Simulation summary

When a 2D form of Pb2Ge2SSe2Te is calculated with SevenNet-l3i5 (machine-learned potential) (remark: doubtful: the cell and its end members may not have kept one structure), the E_mix (reference: Pb4SSe2Te and Ge4SSe2Te sheets of the same type) is 47.98 meV atom⁻¹.